Computed values

| crystal | space group | case | functional | remark | surface energy per unit area [J/m²] |
|---|---|---|---|---|---|
| hexagonal potassium copper telluride (KCuTe) | P6<sub>3</sub>/mmc, #194 | (10-10) surface | r²SCAN | - | 0.39 |
| BaSn2 | P-3m1 | (0001) surface | r²SCAN+rVV10 | - | 0.80 |
| YMg2In3 | Pmmm | (013) surface | r²SCAN | perhaps lowered by a distortion | 0.70 |
| monoclinic scandium titanium silicide (Sc<sub>2</sub>Ti<sub>3</sub>Si<sub>4</sub>) | P2<sub>1</sub>/c, #14 | (1 0 0) surface | r²SCAN | - | 1.75 |
| tetragonal intermetallic VFe<sub>4</sub>Co | P4/mmm, #123 | (2 1 3) surface | r²SCAN | - | 2.80 |
| Cs2NaSbCl6 double perovskite | - | (111) face | r²SCAN+rVV10 | - | 0.28 |
| Ga2SiS | I-42d | (101) surface | r²SCAN | - | 0.83 |
| orthorhombic lithium perchlorate | Cmcm, #63 | (0 2 1) surface | r²SCAN+rVV10 | - | 0.36 |
| orthorhombic intermetallic La<sub>2</sub>Pt<sub>4</sub>Al<sub>3</sub> | Cmce, #64 | (0 2 1) surface | r²SCAN | - | 1.25 |
| hexagonal Y<sub>10</sub>Ge<sub>3</sub>Bi<sub>3</sub> | P-62m, #189 | (10-10) surface | r²SCAN | - | 0.98 |
| monoclinic barium cerium zirconium oxide (Ba<sub>5</sub>Ce<sub>4</sub>ZrO<sub>15</sub>) | C2/m, #12 | (3 1 -2) surface | r²SCAN | - | 0.86 |
| tetragonal intermetallic LaMg<sub>4</sub>Ag<sub>2</sub> | P4<sub>2</sub>/mnm, #136 | (1 0 0) surface | r²SCAN | - | 0.94 |
| hexagonal intermetallic HoMn<sub>2</sub> | P6<sub>3</sub>/mmc, #194 | (10-12) surface | r²SCAN | - | 1.45 |
| orthorhombic intermetallic SrCaSn | Pnma, #62 | (1 0 0) surface | r²SCAN+rVV10 | - | 0.74 |
| La2ZnTiO6 | P21/c | (010) surface | r²SCAN | - | 1.15 |
| La2MgNi9 | R3m | (10-11) surface | r²SCAN | - | 1.57 |
| monoclinic Ca<sub>2</sub>Si<sub>2</sub>As<sub>3</sub>P | C2, #5 | (3 0 -1) surface | r²SCAN | - | 0.68 |
| Ti3P | P42/n | (001) surface | r²SCAN | - | 2.15 |
| trigonal nickel selenide (Ni<sub>2</sub>Se<sub>3</sub>) | P-31c, #163 | (11-22) surface | r²SCAN | - | 0.55 |
| stannite Cu<sub>2</sub>CdSiTe<sub>4</sub> | I-42m, #121 | (1 0 3) surface | r²SCAN | - | 0.41 |
| rhombohedral thorium uranium nitride (Th<sub>3</sub>UN<sub>6</sub>) | R-3, #148 | (21-34) surface | r²SCAN | - | 1.23 |
| A15 Ti<sub>3</sub>Au | - | (1 0 0) surface | r²SCAN+rVV10 | - | 2.38 |
| MnNi6Ge | P4/mmm | (110) surface | r²SCAN | - | 2.23 |
| Ni4SnGe3 | Imm2 | (011) surface, no spin | r²SCAN | - | 1.12 |